AlN, aluminum-site gallium next to an aluminum monovacancy (GaAl–VAl), net spin 2 μB at charge -1 and 1 μB at charge -2 / r²SCAN + one-dimensional multiphonon theory with HSE06 coupling (remark: from an extrapolated curve; other routes probably dominate; such values missed their lab check badly, and real capture can be far faster) / direct multiphonon hole capture cross-section at room temperature, charge state -2: 1e-20 cm²
wurtzite ZnO in P63mc, C on O's site, net spin 1 μB at charge +3 and 0 μB at charge +2, in a metastable form at charge +3 / HSE06 + one-dimensional multiphonon theory (remark: one charge is never the lowest (negative U); the repulsion is overstated; such values missed their lab check badly, and real capture can be far faster) / direct multiphonon hole capture cross-section at room temperature, charge state +2: 2.1e-20 cm² / direct multiphonon hole capture cross-section at 150 K, charge state +2: 7.1e-22 cm² / direct multiphonon hole capture cross-section at 450 K, charge state +2: 9.3e-20 cm² / hole capture coefficient C_p at room temperature by direct multiphonon capture, initial charge state +2: 1.9e-13 cm³/s / activation energy of the hole capture cross section near 300 K for charge state +2: 0.11 eV
CaF2 in Fm-3m, calcium-site lanthanum (LaCa), net spin 0 μB at charge -1 and 1 μB at charge -2 / DD-r²SCAN + one-dimensional multiphonon theory with HSE06 coupling (remark: such values missed their lab check badly, and real capture can be far faster) / electron trapping cross-section at room temperature, direct multiphonon mechanism, trap charge -1 before capture: 8.4e-21 cm²
GaN, gallium-site aluminum next to a nitrogen monovacancy (AlGa–VN), net spin 1 μB at charge +2 and 0 μB at charge +1 / DD-r²SCAN + one-dimensional multiphonon theory with HSE06 coupling (remark: one charge is never the lowest (negative U); the pair isn't bound at some charges; such values missed their lab check badly, and real capture can be far faster) / direct multiphonon hole capture cross-section at room temperature, charge state +1: 4e-19 cm²
baddeleyite-type HfO2, hafnium-site silicon next to hafnium-site tungsten (SiHf–WHf), net spin 1 μB at charge -1 and 2 μB at charge -2, in a metastable form at charge -2 / r²SCAN + one-dimensional multiphonon theory with HSE06 coupling (remark: may be a broken-symmetry spin state; such values missed their lab check badly, and real capture can be far faster) / electron trapping cross-section at room temperature, direct multiphonon mechanism, trap charge -1 before capture: 2.8e-18 cm²
Si2N2O in Cmc21, vanadium (V, which isn't a vacancy) on Si's site, net spin 0 μB at charge +1 and 1 μB at charge 0 / r²SCAN + one-dimensional multiphonon theory with HSE06 coupling (remark: depends on where the coupling is taken; such values missed their lab check badly, and real capture can be far faster) / direct multiphonon hole capture cross-section at room temperature, charge state 0: 2.5e-19 cm²
cubic Sc2O3 in Ia-3, F on O's site, net spin 0 μB at charge +1 and 1 μB at charge 0 / r²SCAN + one-dimensional multiphonon theory with HSE06 coupling (remark: from an extrapolated curve; other routes probably dominate; such values missed their lab check badly, and real capture can be far faster) / electron trapping cross-section at room temperature, direct multiphonon mechanism, trap charge +1 before capture: 7.9e-19 cm²
cubic Y2O3 in Ia-3, yttrium-site tin (SnY), on the Y site with 6 O neighbours at a mean 2.28 Å, net spin 1 μB at charge 0 and 0 μB at charge -1 / HSE06 + one-dimensional multiphonon theory (remark: one charge is never the lowest (negative U); such values missed their lab check badly, and real capture can be far faster) / electron trapping cross-section at room temperature, direct multiphonon mechanism, trap charge 0 before capture: 5.6e-15 cm² / electron trapping cross-section at 150 K, direct multiphonon mechanism, trap charge 0 before capture: 3.4e-15 cm² / electron trapping cross-section at 450 K, direct multiphonon mechanism, trap charge 0 before capture: 9.5e-15 cm² / direct multiphonon rate coefficient for electron capture at room temperature into the defect with initial charge q = 0: 9e-08 cm³/s / activation energy of the electron capture cross-section near 300 K, charge state 0: 0.03 eV
α-quartz GeO2 in P3121, germanium-site aluminum (AlGe), net spin 2 μB at charge +1 and 1 μB at charge 0, in a metastable form at charge +1 / r²SCAN + one-dimensional multiphonon theory with HSE06 coupling (remark: one charge would lose its carrier to a band; from an extrapolated curve; such values missed their lab check badly, and real capture can be far faster) / direct multiphonon hole capture cross-section at room temperature, charge state 0: 1.1e-17 cm²
quartz (SiO2) in P3221, silicon-site arsenic next to oxygen-site carbon (AsSi–CO), net spin 1 μB at charge 0 and 0 μB at charge -1 / DD-r²SCAN + one-dimensional multiphonon theory with HSE06 coupling (remark: it has rearranged away from the named sites; depends on where the coupling is taken; such values missed their lab check badly, and real capture can be far faster) / electron trapping cross-section at room temperature, direct multiphonon mechanism, trap charge 0 before capture: 8.3e-23 cm²
monoclinic Ga2O3, gallium-site aluminum next to an oxygen monovacancy (AlGa–VO), on the O site with 3 Ga neighbours at a mean 1.91 Å and the Ga site with 6 O neighbours at a mean 2.00 Å, net spin 1 μB at charge +1 and 0 μB at charge 0, in a metastable form at charge 0 / HISS + one-dimensional multiphonon theory with HSE06 coupling (remark: one charge is never the lowest (negative U); the pair isn't bound at some charges; one vibration describes it poorly; near or past the s-wave limit, so it only shows fast capture; such values missed their lab check badly, and real capture can be far faster) / electron trapping cross-section at room temperature, direct multiphonon mechanism, trap charge +1 before capture: 1.3e-12 cm²
β-Si3N4, silicon-site hafnium next to oxygen in an interstitial position (Hf(Si)–O(i)), net spin 0 μB at charge 0 and 1 μB at charge -1 / HISS + one-dimensional multiphonon theory with HSE06 coupling (remark: a lower electronic state was found; one charge is never the lowest (negative U); the carrier changes its orbital on the way; one vibration describes it poorly; from an extrapolated curve; other routes probably dominate; such values missed their lab check badly, and real capture can be far faster) / electron trapping cross-section at room temperature, direct multiphonon mechanism, trap charge 0 before capture: 3.5e-18 cm²
α-Al2O3 in R-3c, aluminum-site zinc next to hydrogen in an interstitial position (Zn(Al)–H(i)), net spin 0 μB at charge 0 and 1 μB at charge -1, in a metastable form at charge 0 / HSE06 + one-dimensional multiphonon theory (remark: one charge is never the lowest (negative U); one vibration describes it poorly; from an extrapolated curve; such values missed their lab check badly, and real capture can be far faster) / electron trapping cross-section at room temperature, direct multiphonon mechanism, trap charge 0 before capture: 3.4e-20 cm² / electron trapping cross-section at 150 K, direct multiphonon mechanism, trap charge 0 before capture: 2.9e-20 cm² / electron trapping cross-section at 450 K, direct multiphonon mechanism, trap charge 0 before capture: 1.6e-19 cm² / direct multiphonon rate coefficient for electron capture at room temperature into the defect with initial charge q = 0: 6.4e-13 cm³/s / activation energy of the electron capture cross-section near 300 K, charge state 0: 0.05 eV
monoclinic ZrO2 in P21/c, oxygen self-interstitial (O(i)), net spin 0 μB at charge +2 and 1 μB at charge +1 / DD-r²SCAN + one-dimensional multiphonon theory with HSE06 coupling (remark: a lower electronic state was found; one charge is never the lowest (negative U); the carrier changes its orbital on the way; the host also self-traps holes; such values missed their lab check badly, and real capture can be far faster) / direct multiphonon hole capture cross-section at room temperature, charge state +1: 6.8e-18 cm²
4H-SiC, silicon-site scandium next to a carbon monovacancy (ScSi–VC), on the hexagonal site of C and the quasi-cubic site of Si, net spin 0 μB at charge +1 and 1 μB at charge 0 / HISS + one-dimensional multiphonon theory with HSE06 coupling (remark: from an extrapolated curve; other routes probably dominate; such values missed their lab check badly, and real capture can be far faster) / electron trapping cross-section at room temperature, direct multiphonon mechanism, trap charge +1 before capture: 4.8e-20 cm²
rutile SnO2 in P42/mnm, tin-site gold (AuSn), net spin 1 μB at charge 0 and 2 μB at charge -1 / HSE06 + one-dimensional multiphonon theory (remark: the spin is unsure; from an extrapolated curve; other routes probably dominate; depends on where the coupling is taken; such values missed their lab check badly, and real capture can be far faster) / direct multiphonon hole capture cross-section at room temperature, charge state -1: 1.3e-24 cm² / direct multiphonon hole capture cross-section at 450 K, charge state -1: 7.2e-24 cm² / hole capture coefficient C_p at room temperature by direct multiphonon capture, initial charge state -1: 1.3e-17 cm³/s / activation energy of the hole capture cross section near 300 K for charge state -1: 0.08 eV
InP, indium-site arsenic (AsIn), net spin 0 μB at charge +2 and 1 μB at charge +1 / HISS + one-dimensional multiphonon theory with HSE06 coupling (remark: other routes probably dominate; such values missed their lab check badly, and real capture can be far faster) / direct multiphonon hole capture cross-section at room temperature, charge state +1: 1.4e-21 cm²
CuAu-I ordered InGaAs2, gallium-site silver (AgGa), net spin 1 μB at charge -1 and 0 μB at charge -2 / DD-r²SCAN + one-dimensional multiphonon theory with HSE06 coupling (remark: other routes probably dominate; such values missed their lab check badly, and real capture can be far faster) / electron trapping cross-section at room temperature, direct multiphonon mechanism, trap charge -1 before capture: 1.5e-18 cm²
tetragonal SrTiO3, titanium-site silver (AgTi), net spin 1 μB at charge 0 and 2 μB at charge -1 / DD-r²SCAN + one-dimensional multiphonon theory with HSE06 coupling (remark: one charge is never the lowest (negative U); depends on the cell's size; may include a distortion of the host itself; depends on where the coupling is taken; such values missed their lab check badly, and real capture can be far faster) / electron trapping cross-section at room temperature, direct multiphonon mechanism, trap charge 0 before capture: 6.9e-21 cm²
HfZrO4 in Pc, nitrogen in an interstitial position (N(i)), net spin 1 μB at charge -2 and 0 μB at charge -3 / r²SCAN + one-dimensional multiphonon theory with HSE06 coupling (remark: one charge is never the lowest (negative U); the same atoms are lower as another defect; such values missed their lab check badly, and real capture can be far faster) / electron trapping cross-section at room temperature, direct multiphonon mechanism, trap charge -2 before capture: 1.4e-20 cm²
InGaZnO4 in P2/m, oxygen-site fluorine next to indium-site tungsten (FO–WIn), with its cations ordered, on the In site with 6 O neighbours at a mean 2.19 Å and the O site with 1 Ga + 3 In neighbours at a mean 2.15 Å, net spin 1 μB at charge +3 and 2 μB at charge +2 / r²SCAN + one-dimensional multiphonon theory with HSE06 coupling (remark: the pair isn't bound at some charges; the repulsion is overstated; such values missed their lab check badly, and real capture can be far faster) / direct multiphonon hole capture cross-section at room temperature, charge state +2: 2.9e-24 cm²
Ge, carbon substitutional next to a nitrogen substitutional (CGe–NGe), net spin 1 μB at charge 0 and 0 μB at charge -1 / DD-r²SCAN + one-dimensional multiphonon theory with HSE06 coupling (remark: from an extrapolated curve; other routes probably dominate; such values missed their lab check badly, and real capture can be far faster) / direct multiphonon hole capture cross-section at room temperature, charge state -1: 4.9e-15 cm²
rutile TiO2, titanium-site vanadium, net spin 1 μB at charge 0 and 2 μB at charge -1 / HSE06 + one-dimensional multiphonon theory (remark: depends on the cell's size; the host also self-traps holes; other routes probably dominate; depends on where the coupling is taken; such values missed their lab check badly, and real capture can be far faster) / direct multiphonon hole capture cross-section at room temperature, charge state -1: 4.9e-20 cm² / direct multiphonon hole capture cross-section at 150 K, charge state -1: 2.9e-20 cm² / direct multiphonon hole capture cross-section at 450 K, charge state -1: 1.1e-19 cm² / hole capture coefficient C_p at room temperature by direct multiphonon capture, initial charge state -1: 3.5e-13 cm³/s / activation energy of the hole capture cross section near 300 K for charge state -1: 0.04 eV
wurtzite BeO in P63mc, oxygen monovacancy (VO), net spin 1 μB at charge +1 and 0 μB at charge 0 / r²SCAN + one-dimensional multiphonon theory with HSE06 coupling (remark: other routes probably dominate; such values missed their lab check badly, and real capture can be far faster) / electron trapping cross-section at room temperature, direct multiphonon mechanism, trap charge +1 before capture: 2.2e-23 cm²
Si, aluminum substitutional next to a gallium substitutional (AlSi–GaSi), net spin 1 μB at charge -1 and 0 μB at charge -2 / HSE06 + one-dimensional multiphonon theory (remark: the pair isn't bound at some charges; from an extrapolated curve; other routes probably dominate; such values missed their lab check badly, and real capture can be far faster) / direct multiphonon hole capture cross-section at room temperature, charge state -2: 1.9e-23 cm² / direct multiphonon hole capture cross-section at 450 K, charge state -2: 5.9e-22 cm² / hole capture coefficient C_p at room temperature by direct multiphonon capture, initial charge state -2: 2.9e-16 cm³/s / activation energy of the hole capture cross section near 300 K for charge state -2: 0.21 eV